Q: What does mBEEF give for ordered CsMgP$_{0.5}$As$_{0.5}$ in P4mm, no. 99?
A: The hole mass (harmonic mean over directions) is 0.886 m_e.

Task: estimate the optB88-vdW result for TiSiC$_{2}$ in Pmn2$_{1}$, no. 31 (remark: doubtful).
Answer: hole mass (harmonic mean over directions) 1.115 m_e

Q: What does GGA-PBEsol give for K$_{2}$Ag$_{2}$TiSe$_{4}$ in C222, no. 21 (remark: doubtful)?
A: The hole mass (harmonic mean over directions) is 0.663 m_e.

Q: What does rVV10 give for Bi$_{3}$AsS$_{6}$ in R3m, no. 160?
A: The hole mass (harmonic mean over directions) is 0.609 m_e.